- m-hafnium(IV) oxide, Si–vacancy complex (Si_Hf–V_O), on the O site with 3 Hf neighbours at a mean 2.08 Å, net spin 0 μB at charge +2 and 1 μB at charge +1: HISS (remark: one charge is never the lowest (negative U); the host also self-traps holes; such values missed their lab check) 0 K emission peak width (FWHM) for capture of a VBM hole by the +1 charge state 0.52 eV
- Br₂-induced oxidation in water of the Zn–S linkage in a Zn(OH)(H₂O)₂–SH cluster representing ZnS, 3 further explicit waters, etchant at 1 mol/L, multistep oxidation: ωB97M-V/C-PCM//B3LYP-D4 (remark: this method missed its lab check; the change with temperature is unreliable; the metal has fewer neighbors than in many solids, so may react far more easily than its film; the metal may hold too few waters; ωB97M-V's barriers on metals are below measured ones) common logarithm of the transition-state theory (TST) rate per bond per second in 1 molar etchant at 80 °C 5.8
- T-phase (P4mm) KNbO₃ (001) layer between two grounded Pt (001) contacts, 16 cation planes thick, ending in NbO2 below and KO above, fcc Pt strained to fit the film, abrupt single-domain model: r2SCAN+rVV10 (remark: not checked against measurements) second in-plane principal strain ε2 of the electrode lattice-matched to the film (tension positive) 0.9 %, maximum principal strain of the electrode matched to the film (tensile positive) 0.9 %
- aqueous cleavage of the Si-Si bond of SiH(OH)-SiH2 in the ring SiH(OH)(SiH2)5 (a cluster model of amorphous silicon) by water, 3 further explicit waters, in pure water, direct path with no adduct: ωB97M-V/SMD//B3LYP-D4 (remark: this method missed its lab check) ΔE_elec of the reactant complex vs. separated reactants -36.3 kJ/mol, electronic energy of the first transition state relative to the separated reactants (Si-O forms, Si-Si breaks and H transfer) 36.3 kJ/mol, relative electronic energy of the bond-cleaved intermediate with a new group on the central atom (separated reactants as zero) 24.0 kJ/mol, ΔE(TS2, 2 H transfers) relative to separated reactants 38.5 kJ/mol, electronic energy of the product complex relative to the isolated reactants -115.6 kJ/mol
- GeSe glass, one Ar atom, at one cell's lowest site, centred 2.74 Å from the nearest atom of the undisturbed glass, closest contact Ar to Se 3.34 Å, at rest: r2SCAN+rVV10 (remark: a learned potential made the glass) Bader atomic charge Q(Ar) -0.05 e, largest atomic displacement u_max (glass atoms only) 0.60 Å, strain energy of the glass network 0.18 eV
- the aqueous equilibrium [Nb(SO4)(OH)3(H2O)2] + HSO4⁻ + H⁺ ⇌ [NbO(HSO4)(SO4)(H2O)3] + H2O, ligand, in any protonation state: sulfate: r2SCAN-D4/SMD//B3LYP-D4 with no outer waters and a literature proton hydration energy (remark: not checked against measurements, and ωB97M-V/SMD's mean absolute error on binding constants is 9.3 log units) decadic logarithm of Keq at 25 °C -4.5
- bond-breaking step CHCN* → CH* + CN* on η2-CuAl(001) (b < c < a) terminated in Al/Cu: RPBE//rev-vdW-DF2 ETS − EIS, with the adsorbed reactant as initial state 2.14 eV
- elementary step CH₃N(CH₂)CH₂* → CH₃NCH₂* + CH₂* over Al/Cu-terminated CuAl₂(101) (θ phase): RPBE//rev-vdW-DF2 (remark: not checked against measurements) reaction energy with each species adsorbed separately -0.23 eV
- the gas-phase ligand exchange Pt(CH3)2(cod) + Zn(C2H5)2 → Pt(C2H5)(CH3)(cod) + Zn(C2H5)(CH3), cod: 1,5-cyclooctadiene: PW6B95-D3(BJ)//ωB97X-D3(BJ) (remark: not checked against measurements) ΔH_rxn at 298 K -11.5 kJ/mol
- HCOOH* dissociation to COOH* + H* on C₆H₆/Mo(321) with 1.2 C₆H₆ species/nm², 1.67 nm² cell: harmonic transition-state theory on r2SCAN+rVV10//rev-vdW-DF2 (remark: the same calculation in rev-vdW-DF2 missed its lab check on clean surfaces' barriers; any barrier to entering the layer is left out) log10(reaction probability per collision from the gas) at 300 °C, site blocking by the layer ignored 0.0
- cubic Y2O3 in Ia-3, N on O's site next to Si on Y's site, charge +4, C1 symmetry, atom: the defect's Si, with 3 O and 1 N as neighbours: DFT-r2SCAN Einstein frequency along the stiffest axis (all other atoms fixed) 699 cm-1, middle principal Einstein frequency of the atom with the rest of the lattice held fixed 630 cm-1, ν̃_E (softest axis, all other atoms fixed) 586 cm-1
- amorphous ternary oxide containing indium and gallium in a mole ratio of 1 to 2, In atom (neighbours O at 2.02, 2.07, 2.17, 2.18 and 2.24 Å; nearest metal Ga at 3.08 Å; 3.07 Å from the defect) at an O vacancy (charge +2; the missing O was bonded to 1 In and 2 Ga; nearest metals Ga at 2.4 Å, In at 2.5 Å, Ga at 2.5 Å, In at 3.1 Å and Ga at 3.6 Å): HSE06 on r2SCAN geometries (remark: such values missed their lab check, which had only other elements; a learned potential made the glass; includes a lasting rearrangement of the glass) ¹¹⁵In NQCC (C_Q) -253 MHz, η (EFG) 0.41
- elementary step CH₃OH* + * → CH₃* + OH* on Al-terminated Ni₂Al₃(101̄1): RPBE//rev-vdW-DF2 ETS − EIS, with the adsorbed reactant as initial state 0.93 eV, apparent activation energy relative to the gas-phase reactant 0.47 eV
- amorphous multicomponent oxide with In, Ga and Zn cations in a mole ratio of 5:1:6, O atom (of a hydroxyl; neighbours In at 2.24 Å (which has 6 O), In at 2.28 Å (6 O), In at 2.34 Å (6 O); H at 0.996 Å; 1.0 Å from the defect) at interstitial H (charge +1; as a hydroxyl; nearest metals Zn at 2.4 Å, In at 2.5 Å, In at 2.6 Å, In at 2.7 Å and In at 3.0 Å): LAK ΔSCF on r2SCAN geometries (remark: a learned potential made the glass; the structure isn't a minimum in HSE06; without the cell's charged background, about 0.2 eV higher per unit of positive charge) O 1s XPS binding energy shift vs. the mean over O atoms in the defect-free film 1.38 eV
- quartz (silicon(IV) oxide) in #154, Ga–Li complex (Ga_Si–Liᵢ), charge -1, spin 1/2, about C1 symmetry, nucleus: O with 1 Si at 1.57 Å and 1 Ga at 1.85 Å, 1.85 Å from the atom with the most spin: DFT-HSE06 (remark: this charge is never the stable one) a_iso(¹⁷O) -58.2 MHz, uniaxial hyperfine constant b of the oxygen-17 nucleus (A∥ = a + 2b) -5.92 MHz, ¹⁷O CQ -4.17 MHz, quadrupole asymmetry parameter 0.53, Voronoi spin population of the atom 0.043 electrons, spin-up minus spin-down s occupation in the atom's PAW sphere 0.006 electrons
- amorphous multicomponent oxide with In, Ga and Zn cations in a mole ratio of 2:3:1, O atom (bonded to 1 In and 2 Ga; 3.26 Å from the defect) at an O vacancy (charge 0; the missing O was bonded to 2 Ga and 1 Zn; nearest metals Ga at 1.5 Å, Zn at 1.8 Å, In at 2.5 Å, Ga at 3.0 Å and Zn at 3.2 Å): DFT-r2SCAN (remark: not checked against measurements; a learned potential made the glass; with the core hole its sign may differ) initial-state oxygen 1s core-electron binding energy minus its mean value in the film without defects 0.10 eV, initial-state O 1s core-level shift (CLS) from the same atom's binding energy in the pristine structure 0.32 eV